Q: What does rev-vdW-DF2 give for Si-terminated tetragonal WSi2(112) with one W atom 5.1 Å below the surface replaced by H (H at the side of the vacancy, vacancy formation included)?
A: The height of H above the clean surface's top atoms is -5.75 Å, the displacement of H from the lattice site is 1.22 Å, the distance from H to the nearest Si is 1.55 Å, the Bader charge of H is -0.60 e and the largest displacement of a host atom is 0.22 Å.

Q: What does rev-vdW-DF2 give for subsurface H_i in Mo(111) (8 H adatoms per cell (15.5 nm⁻²), the most weakly bound one moved to its preferred subsurface site no deeper than 2.15 Å while the rest remain adsorbed)?
A: The height of H above the clean surface's top atoms is -1.72 Å, the distance from H to the nearest Mo is 1.89 Å, the distance from H to the nearest other H of the layer is 2.94 Å and the Bader charge of H is -0.45 e.

Task: estimate the rev-vdW-DF2 result for the transition state for diffusion of H into the Ru(10-11) surface (1.5 H atoms/nm², between its most stable site up to 2.15 Å deep and that 2.15 to 4.3 Å deep).
Answer: height of H above the clean surface's top atoms -2.64 Å, distance from H to the nearest Ru 1.67 Å and Bader charge of H -0.19 e

Task: estimate the rev-vdW-DF2 result for subsurface interstitial H under the Al-terminated NiAl(100) surface (the most weakly bound atom of an adsorbed layer of 10.6 H atoms/nm² (7 per cell), with the others left on the surface, most stable site up to 2.15 Å deep).
Answer: height of H above the clean surface's top atoms -0.41 Å, distance from H to the nearest Ni 1.64 Å, distance from H to the nearest Al 1.83 Å, distance from H to the nearest other H of the layer 2.66 Å and Bader charge of H -0.64 e